DFT results

tetragonal Fr₃Ni₂F₇ (space group I4/mmm)
functional: HSE06
calculated minimum direct energy gap: 6.05 eV
calculated band gap with SOC: 5.62 eV

Pd2O3 (space group Cmmm)
functional: r2SCAN
dNN(Pd–O): 1.95 Å

monoclinic Ag₂Au₄Sn₃ (space group C2/m)
functional: r2SCAN
orbital-resolved DOS at EF for Ag 4d (eV⁻¹ per Ag atom): 0.057
orbital-resolved DOS at EF for Au 5d (eV⁻¹ per Au atom): 0.080
orbital-resolved DOS at EF for Sn 5s (eV⁻¹ per Sn atom): 0.074
orbital-resolved DOS at EF for Sn 5p (eV⁻¹ per Sn atom): 0.52

Pd3Pt (space group I4/mmm)
functional: r2SCAN
d(log moment)/d(log volume): 1.16
B: 204 GPa

tetragonal Ti₂Mn₂Rh₂GaAl (space group P4̄m2)
functional: r2SCAN
maximum sphere-projected spin moment: 3.59 μB
altermagnetic stabilisation energy, min E_other − min EAM: -24 meV per magnetic atom

orthorhombic LiMgIrO₄ (space group Imma)
functional: r2SCAN
convex hull distance ΔE_hull: 22 meV atom⁻¹
cohesive energy: 4.86 eV per atom
density: 6.22 g/cm3
formation energy per atom including spin-orbit coupling: -1.760 eV per atom

monoclinic Li₄VI₆F (space group Cm)
functional: r2SCAN+U+rVV10
m*_DOS (electrons): 9.0 m₀
300 K effective density of conduction-band states NC: 6.8e+20 per cm³
energy distance to the next-lowest conduction band with the same spin orientation: 0.98 eV
hole effective mass: 1.7 m₀
mdh*: 2.7 m₀
VB effective density of states at 300 K: 1.1e+20 per cm³

Na2LiIBr6 (space group P1)
functional: r2SCAN+rVV10
mean Bader charge on sodium atoms: 0.88 e
mean Bader charge on lithium atoms: 0.91 e
mean Bader charge on iodine atoms: 0.79 e
mean Bader charge on bromine atoms: -0.58 e